[PBEsol on HSE06 geometries] AlN (aluminum nitride), hafnium–vacancy complex (Hf_Al–V_Al), charge 0, spin 1, about Cs symmetry, nucleus: Al with 4 N at 1.87 to 1.89 Å, 1.87 Å from the atom with the most spin, mean of 2 alike, the lower in isotropic coupling's size of 2 such (remark: the sign means little, as η is near 1): aluminum-27 nuclear quadrupole coupling eQV_zz/h = -3.16 MHz